According to r2SCAN, a carbon interstitial (C(i)) in tetragonal SrAg9Ga2 [I41/amd] has a binding energy E_b of one inserted C atom of -2.75 eV, a ΔV_rel(C_i) of 5.3 Å3 and a Δμ_tot of the cell upon incorporation of a single C atom of 0.00 μ_B. According to r2SCAN, CsCl-type iron monosilicide(110) (no spin) has a vacuum work function of 4.97 eV. According to derived from HSE06, and from the study of a defect (r²SCAN, against HSE06's band edges, with one trapped carrier's self-interaction removed), a lithium atom occupying a magnesium lattice site (Li(Mg)) in trigonal MgZnSeS [P3m1] has a depth of the dopant acceptor level from the nearest band edge of 0.49 eV. According to r2SCAN, monoclinic FeCoNi3 [Cm] has a ΔH_f of -0.05 eV/atom. According to r2SCAN, DyMo4Tc2Se8 [P-1] has a D_calc of 7.50 g cm⁻³, an energy relative to competing phases of 63 meV atom⁻¹ and a DOS at E_F of 0.49 per eV per atom. According to HSE06, monoclinic monocalcium aluminate [P21] has a computed direct band gap of 6.12 eV. At the r²SCANh level, monoclinic Ag16Cd8ZrSi7S32 [Cm] shows a volume per atom of 22.5 A^3/atom. At the HSE06+D3 level, rhombohedral BiScTe3 [R3m] shows a total magnetic moment per atom of 0.00 Bohr magnetons per atom. At the r²SCAN+rVV10 level, Rb2C2O4 [Pbam] shows a total magnetic moment per atom of 0.00 Bohr magnetons per atom. According to HSE06, SrZnAsF [P4/nmm] has a computed direct band gap of 1.49 eV. According to rev-vdW-DF2, monoclinic HfZr7Mo16O64 [C2/m] has a volume per atom of 15.9 A^3/atom. At the r2SCAN level, tetragonal iron digermanide [I4/mcm] shows a volume per atom of 14.3 A^3/atom.